1. TiN metal gate on 1.9 nm HfO2 over a 0.7 nm SiO2 interfacial layer (3 N incorporated in the O plane, 1 Al and 3 Ga in the contact plane): r2SCAN Vth 0.322 V, channel sheet charge density 5.55 10¹²/cm², effective work function (EWF) 4.53 eV
2. TiC metal gate on 1.9 nm HfO2 over a 0.7 nm SiO2 interfacial layer (3 N incorporated in the O plane, 2 Al and 2 Ga in the contact plane): LDA Vth 0.780 V, log10 of the gate leakage current density -8.14 A/cm², effective work function (EWF) 4.99 eV, interface separation work (W_sep) 5.85 J/m²